Relaxed structures from a DFT study of N2H4 adsorbed on fluorinated anatase TiO2(101), with 5.2 terminal F and 5.2 bridging F per nm²

They can include metastable forms and reference structures, such as a clean host or a free molecule. Learned potentials proposed many of the starting structures, and made any amorphous part.

A slab (F24H4N2O84Ti48), relaxed in r2SCAN+rVV10 with the first 42 atoms held:
162
Lattice="11.3252 0 0 0 10.2475 0 0 0 32" pbc="T T F"
F 3.767 3.546 5.002
F 7.538 3.544 5.002
F 11.314 3.545 5
F 1.879 8.669 5.002
F 5.65 8.667 5.001
F 9.429 8.669 5.001
F 3.764 1.224 6.089
F 7.542 1.224 6.09
F 11.317 1.224 6.089
F 1.877 6.347 6.089
F 5.652 6.347 6.089
F 9.429 6.348 6.089
Ti 3.766 3.128 6.697
Ti 7.542 3.128 6.697
Ti 11.317 3.127 6.695
Ti 1.878 8.25 6.697
Ti 5.652 8.25 6.696
Ti 9.428 8.251 6.696
O 1.878 3.411 6.979
O 5.653 3.412 6.982
O 9.428 3.411 6.98
O 3.765 8.535 6.982
O 7.541 8.535 6.98
O 11.316 8.536 6.98
O 3.765 4.921 7.495
O 7.541 4.921 7.494
O 11.316 4.92 7.494
O 1.878 10.044 7.495
O 5.653 10.044 7.493
O 9.428 10.045 7.494
Ti 3.766 0.142 7.724
Ti 7.541 0.141 7.724
Ti 11.317 0.142 7.724
Ti 1.879 5.265 7.725
Ti 5.654 5.265 7.725
Ti 9.43 5.266 7.725
O 3.767 1.957 8.402
O 7.542 1.957 8.403
O 11.316 1.958 8.403
O 1.879 7.081 8.402
O 5.655 7.081 8.403
O 9.43 7.081 8.403
O 1.875 4.925 9.569
O 5.649 4.926 9.568
O 9.427 4.926 9.567
O 3.768 10.049 9.567
O 7.543 10.049 9.568
O 11.318 10.049 9.568
Ti 3.763 1.676 10.264
Ti 7.538 1.675 10.264
Ti 11.313 1.677 10.265
Ti 1.881 6.803 10.265
Ti 5.658 6.798 10.261
Ti 9.429 6.803 10.265
O 1.876 2.021 10.468
O 5.65 2.019 10.468
O 9.426 2.019 10.468
O 3.769 7.143 10.467
O 7.544 7.145 10.469
O 11.319 7.144 10.468
O 3.761 3.508 11.028
O 7.538 3.509 11.021
O 11.314 3.509 11.027
O 1.881 8.633 11.024
O 5.656 8.633 11.027
O 9.431 8.634 11.027
Ti 5.651 3.847 11.232
Ti 1.876 3.856 11.219
Ti 9.424 3.855 11.219
Ti 3.771 8.978 11.221
Ti 7.542 8.982 11.228
Ti 11.319 8.979 11.22
O 3.759 0.588 11.907
O 7.531 0.593 11.908
O 11.311 0.589 11.907
O 1.889 5.714 11.908
O 5.663 5.713 11.905
O 9.437 5.714 11.904
O 1.867 3.558 13.1
O 5.647 3.555 13.098
O 9.412 3.556 13.092
O 0.001 8.68 13.096
O 3.77 8.679 13.095
O 7.549 8.687 13.098
Ti 3.758 0.284 13.774
Ti 7.53 0.293 13.78
Ti 11.306 0.289 13.774
Ti 1.889 5.417 13.775
Ti 5.667 5.413 13.761
Ti 9.434 5.42 13.773
O 1.869 0.635 13.979
O 5.643 0.638 13.981
O 9.42 0.647 13.969
O 0.004 5.766 13.972
O 3.776 5.762 13.975
O 7.551 5.76 13.983
O 3.752 2.122 14.532
O 11.312 2.123 14.54
O 1.888 7.247 14.546
O 5.663 7.25 14.533
O 9.437 7.249 14.539
O 7.53 2.123 14.567
Ti 1.871 2.462 14.738
Ti 9.42 2.468 14.741
Ti 0.001 7.587 14.745
Ti 5.635 2.446 14.786
Ti 3.78 7.584 14.752
Ti 7.549 7.594 14.763
O 1.915 4.347 15.439
O 5.667 4.351 15.423
O 9.481 4.355 15.416
O 3.751 9.471 15.43
O 7.522 9.482 15.429
O 11.284 9.474 15.428
O 1.873 2.186 16.618
O 5.58 2.204 16.638
O 9.432 2.211 16.608
O 0.003 7.32 16.613
O 3.792 7.31 16.614
O 7.544 7.335 16.609
Ti 5.704 4.027 17.228
Ti 9.458 4.051 17.249
Ti 1.913 4.041 17.265
Ti 3.782 9.163 17.262
Ti 7.472 9.219 17.276
Ti 11.267 9.162 17.26
O 7.585 4.44 17.414
O 0.024 4.366 17.523
O 1.849 9.508 17.491
O 5.615 9.502 17.517
O 9.397 9.51 17.517
O 3.814 4.33 17.566
O 7.508 0.793 18.005
O 11.278 0.769 18.031
O 1.918 5.874 18.015
O 5.677 5.887 18.033
O 9.468 5.895 18.045
O 3.745 0.734 18.083
Ti 1.789 1.018 18.265
Ti 9.334 1.056 18.311
Ti 0.027 6.166 18.32
Ti 3.815 6.157 18.32
Ti 7.575 6.192 18.289
Ti 5.537 1.069 18.594
F 1.926 2.94 18.919
F 6.037 2.969 18.899
F 9.388 2.974 18.899
F 3.73 8.054 18.918
F 7.539 8.08 18.9
F 11.309 8.073 18.909
F 6.013 0.049 19.975
F 1.849 0.632 20.003
F 9.368 0.666 20.022
F 3.806 5.698 20.023
F 7.548 5.72 19.985
F 0.057 5.753 20.021
H 3.808 2.664 20.078
N 4.4 1.873 20.334
H 3.756 1.15 20.652
H 5.744 3.067 21.173
N 5.172 2.281 21.468
H 5.801 1.511 21.68

A slab (F24H4N2O84Ti48), relaxed in r2SCAN+rVV10 with the first 42 atoms held:
162
Lattice="11.3252 0 0 0 10.2475 0 0 0 32" pbc="T T F"
F 3.767 3.546 5.002
F 7.538 3.544 5.002
F 11.314 3.545 5
F 1.879 8.669 5.002
F 5.65 8.667 5.001
F 9.429 8.669 5.001
F 3.764 1.224 6.089
F 7.542 1.224 6.09
F 11.317 1.224 6.089
F 1.877 6.347 6.089
F 5.652 6.347 6.089
F 9.429 6.348 6.089
Ti 3.766 3.128 6.697
Ti 7.542 3.128 6.697
Ti 11.317 3.127 6.695
Ti 1.878 8.25 6.697
Ti 5.652 8.25 6.696
Ti 9.428 8.251 6.696
O 1.878 3.411 6.979
O 5.653 3.412 6.982
O 9.428 3.411 6.98
O 3.765 8.535 6.982
O 7.541 8.535 6.98
O 11.316 8.536 6.98
O 3.765 4.921 7.495
O 7.541 4.921 7.494
O 11.316 4.92 7.494
O 1.878 10.044 7.495
O 5.653 10.044 7.493
O 9.428 10.045 7.494
Ti 3.766 0.142 7.724
Ti 7.541 0.141 7.724
Ti 11.317 0.142 7.724
Ti 1.879 5.265 7.725
Ti 5.654 5.265 7.725
Ti 9.43 5.266 7.725
O 3.767 1.957 8.402
O 7.542 1.957 8.403
O 11.316 1.958 8.403
O 1.879 7.081 8.402
O 5.655 7.081 8.403
O 9.43 7.081 8.403
O 1.876 4.926 9.569
O 5.653 4.927 9.565
O 9.429 4.925 9.567
O 3.769 10.046 9.568
O 7.538 10.047 9.568
O 11.317 10.049 9.568
Ti 3.768 1.675 10.264
Ti 7.539 1.673 10.265
Ti 11.315 1.674 10.265
Ti 1.88 6.803 10.266
Ti 5.656 6.803 10.267
Ti 9.428 6.8 10.265
O 1.877 2.019 10.468
O 5.653 2.015 10.472
O 9.429 2.017 10.469
O 3.766 7.147 10.466
O 7.543 7.146 10.467
O 11.317 7.141 10.468
O 3.764 3.508 11.02
O 7.541 3.509 11.019
O 11.316 3.509 11.021
O 1.879 8.632 11.024
O 5.654 8.633 11.04
O 9.431 8.633 11.024
Ti 1.878 3.856 11.212
Ti 5.654 3.858 11.218
Ti 9.427 3.854 11.219
Ti 3.766 8.978 11.225
Ti 7.544 8.98 11.229
Ti 11.316 8.977 11.221
O 3.754 0.585 11.906
O 7.55 0.586 11.908
O 11.315 0.585 11.912
O 1.886 5.713 11.911
O 5.653 5.719 11.901
O 9.429 5.712 11.908
O 1.871 3.554 13.092
O 5.651 3.569 13.079
O 9.43 3.553 13.091
O 3.751 8.679 13.108
O 7.558 8.678 13.103
O 11.32 8.667 13.094
Ti 3.773 0.284 13.772
Ti 7.532 0.279 13.778
Ti 11.311 0.275 13.779
Ti 1.883 5.415 13.778
Ti 5.659 5.403 13.773
Ti 9.425 5.408 13.776
O 5.652 0.638 13.938
O 1.878 0.609 13.999
O 9.424 0.614 13.996
O 3.768 5.761 13.986
O 7.543 5.756 13.976
O 11.319 5.756 13.977
O 3.755 2.125 14.502
O 7.545 2.121 14.521
O 11.316 2.113 14.526
O 5.656 7.247 14.522
O 9.426 7.24 14.55
O 1.885 7.242 14.561
Ti 1.88 2.454 14.711
Ti 5.652 2.457 14.744
Ti 9.422 2.45 14.738
Ti 11.315 7.576 14.746
Ti 3.78 7.58 14.761
Ti 7.536 7.579 14.767
O 1.887 4.33 15.428
O 9.432 4.337 15.427
O 5.663 4.356 15.427
O 11.298 9.455 15.428
O 3.854 9.485 15.456
O 7.456 9.467 15.451
O 1.892 2.163 16.599
O 5.624 2.183 16.55
O 9.427 2.175 16.6
O 3.808 7.317 16.623
O 7.518 7.298 16.615
O 11.309 7.3 16.611
Ti 5.665 3.906 17.236
Ti 1.889 4.03 17.26
Ti 9.423 4.016 17.256
Ti 3.81 9.193 17.276
Ti 7.502 9.174 17.286
Ti 11.292 9.159 17.262
O 1.883 9.507 17.448
O 3.788 4.323 17.525
O 7.536 4.335 17.505
O 11.321 4.331 17.517
O 9.403 9.477 17.497
O 5.648 9.402 17.795
O 7.504 0.743 17.996
O 11.3 0.737 18.001
O 1.887 5.847 17.985
O 9.434 5.85 18.017
O 3.778 0.729 18.11
O 5.658 5.866 18.051
Ti 1.852 1.025 18.205
Ti 9.357 1.021 18.299
Ti 3.801 6.13 18.278
Ti 7.524 6.136 18.3
Ti 11.317 6.141 18.284
Ti 5.642 0.831 18.904
F 5.726 2.816 18.92
F 1.907 2.918 18.904
F 9.403 2.92 18.905
F 3.606 8.037 18.917
F 7.617 8.031 18.921
F 0.016 8.064 18.896
F 1.858 0.604 19.981
F 9.462 0.591 19.995
F 3.764 5.747 20.004
F 7.542 5.717 20.01
F 0.022 5.759 19.998
F 6.747 0.685 20.333
H 3.612 9.631 20.328
N 4.525 10.06 20.454
N 4.409 1.216 20.643
H 3.43 1.495 20.632
H 5.082 9.608 21.169
H 4.928 1.546 21.446

A slab (F24H4N2O84Ti48), relaxed in r2SCAN+rVV10 with the first 42 atoms held:
162
Lattice="11.3252 0 0 0 10.2475 0 0 0 32" pbc="T T F"
F 3.767 3.546 5.002
F 7.538 3.544 5.002
F 11.314 3.545 5
F 1.879 8.669 5.002
F 5.65 8.667 5.001
F 9.429 8.669 5.001
F 3.764 1.224 6.089
F 7.542 1.224 6.09
F 11.317 1.224 6.089
F 1.877 6.347 6.089
F 5.652 6.347 6.089
F 9.429 6.348 6.089
Ti 3.766 3.128 6.697
Ti 7.542 3.128 6.697
Ti 11.317 3.127 6.695
Ti 1.878 8.25 6.697
Ti 5.652 8.25 6.696
Ti 9.428 8.251 6.696
O 1.878 3.411 6.979
O 5.653 3.412 6.982
O 9.428 3.411 6.98
O 3.765 8.535 6.982
O 7.541 8.535 6.98
O 11.316 8.536 6.98
O 3.765 4.921 7.495
O 7.541 4.921 7.494
O 11.316 4.92 7.494
O 1.878 10.044 7.495
O 5.653 10.044 7.493
O 9.428 10.045 7.494
Ti 3.766 0.142 7.724
Ti 7.541 0.141 7.724
Ti 11.317 0.142 7.724
Ti 1.879 5.265 7.725
Ti 5.654 5.265 7.725
Ti 9.43 5.266 7.725
O 3.767 1.957 8.402
O 7.542 1.957 8.403
O 11.316 1.958 8.403
O 1.879 7.081 8.402
O 5.655 7.081 8.403
O 9.43 7.081 8.403
O 1.879 4.925 9.567
O 5.655 4.926 9.568
O 9.43 4.924 9.569
O 3.765 10.05 9.567
O 7.54 10.048 9.566
O 11.315 10.049 9.567
Ti 3.768 1.676 10.265
Ti 7.542 1.677 10.264
Ti 11.318 1.677 10.265
Ti 1.879 6.801 10.265
Ti 5.651 6.798 10.261
Ti 9.428 6.802 10.265
O 1.88 2.02 10.467
O 5.656 2.02 10.469
O 9.43 2.02 10.469
O 3.765 7.144 10.469
O 7.54 7.142 10.467
O 11.315 7.143 10.469
O 3.767 3.509 11.025
O 7.544 3.508 11.029
O 11.317 3.509 11.025
O 1.877 8.633 11.026
O 5.652 8.633 11.024
O 9.428 8.632 11.024
Ti 5.655 3.85 11.233
Ti 1.881 3.855 11.221
Ti 9.43 3.854 11.219
Ti 3.766 8.981 11.226
Ti 7.538 8.978 11.218
Ti 11.316 8.98 11.22
O 3.773 0.592 11.907
O 7.544 0.587 11.905
O 11.319 0.589 11.906
O 1.874 5.713 11.906
O 5.649 5.714 11.907
O 9.423 5.712 11.908
O 1.884 3.554 13.093
O 5.656 3.558 13.1
O 9.438 3.555 13.099
O 3.763 8.685 13.095
O 7.538 8.677 13.093
O 11.31 8.681 13.096
Ti 3.772 0.29 13.778
Ti 7.543 0.286 13.772
Ti 11.322 0.29 13.775
Ti 1.877 5.416 13.774
Ti 5.645 5.411 13.766
Ti 9.423 5.416 13.773
O 1.882 0.647 13.966
O 5.659 0.632 13.982
O 9.434 0.638 13.972
O 3.761 5.759 13.981
O 7.536 5.761 13.977
O 11.309 5.762 13.979
O 7.549 2.122 14.528
O 1.873 7.247 14.538
O 9.424 7.246 14.544
O 5.649 7.251 14.531
O 3.773 2.121 14.56
O 11.315 2.122 14.552
Ti 1.885 2.464 14.746
Ti 9.43 2.459 14.739
Ti 7.532 7.586 14.744
Ti 11.311 7.589 14.745
Ti 5.664 2.445 14.785
Ti 3.762 7.591 14.76
O 9.401 4.344 15.433
O 1.854 4.35 15.42
O 5.646 4.352 15.433
O 0.008 9.477 15.429
O 3.764 9.478 15.427
O 7.563 9.473 15.425
O 1.877 2.202 16.612
O 5.711 2.198 16.629
O 9.406 2.183 16.622
O 3.773 7.327 16.606
O 7.52 7.316 16.612
O 11.311 7.327 16.612
Ti 5.621 3.996 17.235
Ti 1.863 4.044 17.254
Ti 9.406 4.05 17.259
Ti 0.024 9.172 17.263
Ti 3.822 9.207 17.271
Ti 7.512 9.169 17.257
O 3.743 4.406 17.452
O 11.298 4.375 17.501
O 1.897 9.52 17.508
O 5.679 9.489 17.478
O 9.443 9.524 17.495
O 7.507 4.331 17.567
O 3.797 0.783 18.037
O 1.856 5.888 18.037
O 5.642 5.882 18.039
O 9.401 5.877 18.004
O 7.531 0.734 18.124
O 0.011 0.769 18.052
Ti 9.496 1.03 18.271
Ti 1.962 1.051 18.321
Ti 3.753 6.179 18.295
Ti 7.501 6.164 18.304
Ti 11.298 6.167 18.306
Ti 5.741 1.012 18.65
F 5.36 2.92 18.933
F 1.902 2.967 18.905
F 9.46 2.964 18.913
F 3.739 8.069 18.892
F 7.568 8.066 18.91
F 11.317 8.076 18.905
F 5.28 10.105 19.935
F 1.92 0.652 20.029
F 9.409 0.682 20.021
F 3.77 5.728 19.994
F 7.528 5.735 20.018
F 11.26 5.751 20.007
H 8.108 3.069 20.409
N 6.74 1.628 20.585
H 7.489 0.949 20.722
H 6.591 3.611 20.708
N 7.27 2.899 20.954
H 6.024 1.392 21.267

A slab (F24H4N2O84Ti48), relaxed in r2SCAN+rVV10 with the first 42 atoms held:
162
Lattice="11.3252 0 0 0 10.2475 0 0 0 32" pbc="T T F"
F 3.767 3.546 5.002
F 7.538 3.544 5.002
F 11.314 3.545 5
F 1.879 8.669 5.002
F 5.65 8.667 5.001
F 9.429 8.669 5.001
F 3.764 1.224 6.089
F 7.542 1.224 6.09
F 11.317 1.224 6.089
F 1.877 6.347 6.089
F 5.652 6.347 6.089
F 9.429 6.348 6.089
Ti 3.766 3.128 6.697
Ti 7.542 3.128 6.697
Ti 11.317 3.127 6.695
Ti 1.878 8.25 6.697
Ti 5.652 8.25 6.696
Ti 9.428 8.251 6.696
O 1.878 3.411 6.979
O 5.653 3.412 6.982
O 9.428 3.411 6.98
O 3.765 8.535 6.982
O 7.541 8.535 6.98
O 11.316 8.536 6.98
O 3.765 4.921 7.495
O 7.541 4.921 7.494
O 11.316 4.92 7.494
O 1.878 10.044 7.495
O 5.653 10.044 7.493
O 9.428 10.045 7.494
Ti 3.766 0.142 7.724
Ti 7.541 0.141 7.724
Ti 11.317 0.142 7.724
Ti 1.879 5.265 7.725
Ti 5.654 5.265 7.725
Ti 9.43 5.266 7.725
O 3.767 1.957 8.402
O 7.542 1.957 8.403
O 11.316 1.958 8.403
O 1.879 7.081 8.402
O 5.655 7.081 8.403
O 9.43 7.081 8.403
O 1.876 4.924 9.569
O 5.65 4.926 9.568
O 9.427 4.925 9.567
O 3.768 10.048 9.567
O 7.542 10.049 9.568
O 11.318 10.049 9.567
Ti 3.764 1.675 10.265
Ti 7.539 1.675 10.264
Ti 11.313 1.677 10.264
Ti 1.882 6.802 10.265
Ti 5.657 6.797 10.261
Ti 9.429 6.802 10.265
O 1.876 2.02 10.468
O 5.65 2.018 10.469
O 9.427 2.019 10.468
O 3.769 7.143 10.467
O 7.543 7.144 10.469
O 11.319 7.143 10.469
O 3.762 3.508 11.027
O 7.539 3.509 11.023
O 11.314 3.509 11.027
O 1.882 8.632 11.023
O 5.656 8.633 11.027
O 9.431 8.633 11.025
Ti 5.651 3.848 11.232
Ti 1.877 3.856 11.218
Ti 9.425 3.855 11.219
Ti 3.771 8.978 11.221
Ti 7.542 8.981 11.227
Ti 11.319 8.978 11.219
O 3.76 0.587 11.907
O 7.532 0.592 11.907
O 11.312 0.589 11.906
O 1.89 5.712 11.909
O 5.66 5.713 11.906
O 9.436 5.713 11.904
O 1.869 3.556 13.099
O 5.647 3.555 13.098
O 9.416 3.555 13.092
O 0.001 8.678 13.093
O 3.769 8.677 13.097
O 7.549 8.685 13.096
Ti 3.76 0.283 13.774
Ti 7.532 0.29 13.778
Ti 11.307 0.287 13.773
Ti 1.889 5.415 13.776
Ti 5.665 5.409 13.763
Ti 9.433 5.418 13.773
O 1.871 0.632 13.979
O 5.645 0.634 13.98
O 9.422 0.644 13.969
O 0.003 5.763 13.973
O 3.776 5.759 13.981
O 7.549 5.758 13.979
O 3.754 2.122 14.528
O 11.315 2.121 14.542
O 1.889 7.245 14.546
O 5.661 7.249 14.532
O 9.436 7.247 14.537
O 7.532 2.121 14.562
Ti 1.873 2.461 14.734
Ti 9.42 2.466 14.74
Ti 0 7.584 14.743
Ti 5.638 2.443 14.787
Ti 3.78 7.584 14.752
Ti 7.547 7.59 14.761
O 1.908 4.343 15.438
O 5.673 4.348 15.427
O 9.47 4.354 15.418
O 3.756 9.472 15.434
O 7.524 9.477 15.428
O 11.289 9.47 15.424
O 1.887 2.182 16.618
O 5.581 2.197 16.633
O 9.431 2.208 16.603
O 0.003 7.317 16.609
O 3.792 7.312 16.618
O 7.539 7.327 16.606
Ti 5.696 4.007 17.23
Ti 1.913 4.043 17.267
Ti 9.453 4.046 17.251
Ti 3.786 9.16 17.265
Ti 7.48 9.21 17.272
Ti 11.271 9.163 17.257
O 7.575 4.411 17.446
O 0.023 4.357 17.526
O 1.856 9.511 17.487
O 5.62 9.489 17.524
O 9.4 9.503 17.511
O 3.811 4.339 17.551
O 7.51 0.795 17.993
O 11.281 0.77 18.001
O 1.913 5.872 18.012
O 5.676 5.883 18.042
O 9.464 5.888 18.03
O 3.756 0.715 18.139
Ti 1.795 1.023 18.251
Ti 9.34 1.051 18.302
Ti 0.022 6.163 18.311
Ti 3.815 6.154 18.319
Ti 7.567 6.181 18.294
Ti 5.557 1.023 18.633
F 1.953 2.94 18.917
F 5.95 2.941 18.921
F 9.4 2.963 18.899
F 3.728 8.055 18.923
F 7.552 8.072 18.895
F 11.316 8.073 18.903
F 9.383 0.649 20.009
F 1.759 0.656 19.998
F 3.791 5.713 20.024
F 7.565 5.733 19.993
F 0.047 5.759 20.015
F 6.12 10.231 19.968
H 3.696 2.35 20.257
N 4.51 1.781 20.495
H 5.18 2.428 20.905
H 3.28 0.404 21.209
N 4.112 0.886 21.534
H 4.858 0.203 21.623

A slab (F24H4N2O84Ti48), relaxed in r2SCAN+rVV10 with the first 42 atoms held:
162
Lattice="11.3252 0 0 0 10.2475 0 0 0 32" pbc="T T F"
F 3.767 3.546 5.002
F 7.538 3.544 5.002
F 11.314 3.545 5
F 1.879 8.669 5.002
F 5.65 8.667 5.001
F 9.429 8.669 5.001
F 3.764 1.224 6.089
F 7.542 1.224 6.09
F 11.317 1.224 6.089
F 1.877 6.347 6.089
F 5.652 6.347 6.089
F 9.429 6.348 6.089
Ti 3.766 3.128 6.697
Ti 7.542 3.128 6.697
Ti 11.317 3.127 6.695
Ti 1.878 8.25 6.697
Ti 5.652 8.25 6.696
Ti 9.428 8.251 6.696
O 1.878 3.411 6.979
O 5.653 3.412 6.982
O 9.428 3.411 6.98
O 3.765 8.535 6.982
O 7.541 8.535 6.98
O 11.316 8.536 6.98
O 3.765 4.921 7.495
O 7.541 4.921 7.494
O 11.316 4.92 7.494
O 1.878 10.044 7.495
O 5.653 10.044 7.493
O 9.428 10.045 7.494
Ti 3.766 0.142 7.724
Ti 7.541 0.141 7.724
Ti 11.317 0.142 7.724
Ti 1.879 5.265 7.725
Ti 5.654 5.265 7.725
Ti 9.43 5.266 7.725
O 3.767 1.957 8.402
O 7.542 1.957 8.403
O 11.316 1.958 8.403
O 1.879 7.081 8.402
O 5.655 7.081 8.403
O 9.43 7.081 8.403
O 1.878 4.925 9.569
O 5.654 4.925 9.57
O 9.429 4.924 9.57
O 3.766 10.048 9.571
O 7.54 10.047 9.571
O 11.316 10.048 9.571
Ti 3.766 1.676 10.265
Ti 7.542 1.676 10.265
Ti 11.316 1.676 10.265
Ti 1.878 6.803 10.265
Ti 5.654 6.804 10.265
Ti 9.429 6.803 10.266
O 1.879 2.021 10.465
O 5.654 2.021 10.465
O 9.429 2.021 10.466
O 3.766 7.149 10.464
O 7.541 7.148 10.465
O 11.316 7.148 10.465
O 3.766 3.507 11.031
O 7.542 3.507 11.032
O 11.316 3.507 11.033
O 1.878 8.632 11.038
O 5.654 8.631 11.039
O 9.429 8.631 11.038
Ti 1.879 3.857 11.215
Ti 5.654 3.855 11.212
Ti 9.43 3.857 11.214
Ti 3.766 8.982 11.219
Ti 7.542 8.982 11.218
Ti 11.316 8.982 11.22
O 3.766 0.591 11.911
O 7.542 0.589 11.912
O 11.317 0.59 11.912
O 1.878 5.714 11.906
O 5.653 5.714 11.906
O 9.428 5.714 11.907
O 1.88 3.555 13.099
O 5.654 3.556 13.098
O 9.429 3.556 13.1
O 3.765 8.681 13.106
O 7.541 8.679 13.107
O 11.316 8.68 13.106
Ti 3.766 0.288 13.777
Ti 7.543 0.286 13.776
Ti 11.317 0.287 13.777
Ti 1.878 5.416 13.772
Ti 5.652 5.418 13.768
Ti 9.429 5.415 13.772
O 1.879 0.641 13.978
O 5.654 0.64 13.975
O 9.429 0.638 13.978
O 3.766 5.768 13.971
O 7.541 5.77 13.97
O 11.315 5.769 13.97
O 7.542 2.122 14.543
O 3.768 2.122 14.556
O 11.315 2.122 14.554
O 1.878 7.245 14.556
O 5.653 7.245 14.558
O 9.428 7.245 14.559
Ti 1.878 2.468 14.736
Ti 5.656 2.465 14.729
Ti 9.428 2.466 14.734
Ti 3.765 7.59 14.744
Ti 7.541 7.589 14.743
Ti 11.316 7.589 14.746
O 1.872 4.354 15.426
O 5.656 4.351 15.424
O 9.425 4.352 15.43
O 3.771 9.476 15.441
O 7.538 9.473 15.445
O 11.317 9.475 15.442
O 1.876 2.204 16.62
O 5.677 2.198 16.618
O 9.416 2.197 16.622
O 3.761 7.321 16.624
O 7.542 7.315 16.627
O 11.317 7.318 16.626
Ti 5.646 4.052 17.246
Ti 1.874 4.04 17.252
Ti 9.431 4.044 17.254
Ti 3.765 9.157 17.266
Ti 7.542 9.156 17.269
Ti 11.322 9.155 17.266
O 3.756 4.404 17.471
O 7.539 4.36 17.529
O 11.32 4.397 17.488
O 1.88 9.495 17.522
O 5.654 9.497 17.535
O 9.43 9.496 17.526
O 3.767 0.761 18.034
O 7.542 0.762 18.035
O 11.318 0.759 18.04
O 5.657 5.886 18.023
O 9.419 5.881 18.049
O 1.877 5.887 18.079
Ti 1.881 1.051 18.315
Ti 5.655 1.06 18.286
Ti 9.434 1.051 18.294
Ti 3.758 6.17 18.318
Ti 7.537 6.165 18.307
Ti 11.316 6.169 18.328
F 1.886 2.959 18.912
F 5.519 2.977 18.894
F 9.52 2.965 18.908
F 3.765 8.062 18.928
F 7.545 8.056 18.93
F 11.316 8.066 18.928
F 1.887 0.65 20.023
F 5.678 0.727 20.031
F 9.407 0.678 20.026
F 3.834 5.707 20.017
F 7.505 5.71 20.03
F 11.276 5.724 20.027
N 7.62 2.87 20.95
H 8.355 3.561 21.036
H 7.928 1.958 21.268
H 6.214 4.21 21.285
H 5.721 2.625 21.422
N 6.471 3.284 21.61

A slab (F24H4N2O84Ti48), relaxed in r2SCAN+rVV10 with the first 42 atoms held:
162
Lattice="11.3252 0 0 0 10.2475 0 0 0 32" pbc="T T F"
F 3.767 3.546 5.002
F 7.538 3.544 5.002
F 11.314 3.545 5
F 1.879 8.669 5.002
F 5.65 8.667 5.001
F 9.429 8.669 5.001
F 3.764 1.224 6.089
F 7.542 1.224 6.09
F 11.317 1.224 6.089
F 1.877 6.347 6.089
F 5.652 6.347 6.089
F 9.429 6.348 6.089
Ti 3.766 3.128 6.697
Ti 7.542 3.128 6.697
Ti 11.317 3.127 6.695
Ti 1.878 8.25 6.697
Ti 5.652 8.25 6.696
Ti 9.428 8.251 6.696
O 1.878 3.411 6.979
O 5.653 3.412 6.982
O 9.428 3.411 6.98
O 3.765 8.535 6.982
O 7.541 8.535 6.98
O 11.316 8.536 6.98
O 3.765 4.921 7.495
O 7.541 4.921 7.494
O 11.316 4.92 7.494
O 1.878 10.044 7.495
O 5.653 10.044 7.493
O 9.428 10.045 7.494
Ti 3.766 0.142 7.724
Ti 7.541 0.141 7.724
Ti 11.317 0.142 7.724
Ti 1.879 5.265 7.725
Ti 5.654 5.265 7.725
Ti 9.43 5.266 7.725
O 3.767 1.957 8.402
O 7.542 1.957 8.403
O 11.316 1.958 8.403
O 1.879 7.081 8.402
O 5.655 7.081 8.403
O 9.43 7.081 8.403
O 1.878 4.924 9.572
O 5.653 4.924 9.571
O 9.429 4.924 9.571
O 3.766 10.046 9.574
O 7.54 10.046 9.574
O 11.316 10.046 9.574
Ti 3.764 1.674 10.266
Ti 7.541 1.676 10.266
Ti 11.318 1.674 10.266
Ti 1.879 6.803 10.266
Ti 5.653 6.807 10.265
Ti 9.43 6.806 10.265
O 1.878 2.022 10.463
O 5.653 2.022 10.463
O 9.429 2.022 10.463
O 3.766 7.152 10.462
O 7.542 7.151 10.463
O 11.317 7.151 10.463
O 3.765 3.504 11.04
O 7.541 3.505 11.036
O 11.317 3.504 11.04
O 1.879 8.63 11.049
O 5.654 8.63 11.049
O 9.429 8.63 11.049
Ti 1.878 3.858 11.212
Ti 5.653 3.855 11.201
Ti 9.429 3.855 11.202
Ti 3.765 8.984 11.218
Ti 7.541 8.984 11.214
Ti 11.318 8.984 11.219
O 3.764 0.59 11.916
O 7.541 0.59 11.916
O 11.318 0.59 11.917
O 1.879 5.715 11.91
O 5.652 5.715 11.906
O 9.431 5.714 11.906
O 1.878 3.556 13.108
O 5.655 3.553 13.1
O 9.427 3.553 13.101
O 3.765 8.679 13.117
O 7.542 8.678 13.116
O 11.317 8.679 13.118
Ti 3.762 0.284 13.78
Ti 7.541 0.285 13.779
Ti 11.319 0.284 13.78
Ti 1.879 5.414 13.772
Ti 5.652 5.424 13.762
Ti 9.431 5.423 13.763
O 1.878 0.64 13.983
O 5.653 0.642 13.975
O 9.428 0.643 13.976
O 3.766 5.775 13.968
O 7.542 5.775 13.963
O 11.317 5.775 13.969
O 3.765 2.12 14.565
O 7.541 2.118 14.57
O 11.316 2.12 14.566
O 1.879 7.244 14.576
O 5.654 7.241 14.575
O 9.43 7.241 14.575
Ti 1.878 2.47 14.734
Ti 5.651 2.468 14.706
Ti 9.43 2.469 14.708
Ti 3.764 7.591 14.744
Ti 7.542 7.591 14.733
Ti 11.319 7.592 14.745
O 1.88 4.354 15.438
O 5.652 4.354 15.419
O 9.433 4.354 15.421
O 3.771 9.476 15.457
O 7.54 9.471 15.455
O 11.309 9.477 15.458
O 1.876 2.201 16.639
O 5.644 2.203 16.63
O 9.436 2.204 16.634
O 3.759 7.318 16.645
O 7.543 7.312 16.64
O 11.323 7.319 16.646
Ti 5.645 4.068 17.232
Ti 9.44 4.068 17.235
Ti 1.879 4.031 17.255
Ti -0.001 9.143 17.274
Ti 3.755 9.143 17.273
Ti 7.54 9.153 17.273
O -0.001 4.403 17.49
O 3.76 4.401 17.489
O 7.542 4.387 17.487
O 1.877 9.502 17.53
O 5.651 9.496 17.544
O 9.429 9.499 17.546
O 7.538 0.77 17.999
O 5.66 5.889 18.042
O 9.424 5.888 18.05
O 3.768 0.756 18.072
O 11.311 0.756 18.084
O 1.881 5.882 18.115
Ti 5.648 1.067 18.236
Ti 9.434 1.069 18.24
Ti 1.879 1.056 18.33
Ti 0 6.172 18.338
Ti 3.759 6.171 18.335
Ti 7.541 6.173 18.285
F 1.882 2.96 18.933
F 5.623 3.005 18.902
F 9.466 3.011 18.907
F 7.54 8.042 18.95
F 3.759 8.057 18.952
F 11.321 8.06 18.953
F 1.886 0.656 20.043
F 5.755 0.807 20.032
F 9.289 0.82 20.032
F 7.536 5.629 20.023
F 3.86 5.697 20.037
F 11.24 5.707 20.04
H 8.506 2.215 20.949
H 8.467 3.981 20.948
H 6.249 2.225 21.102
N 8.041 3.093 21.191
H 6.277 3.978 21.155
N 6.737 3.093 21.334
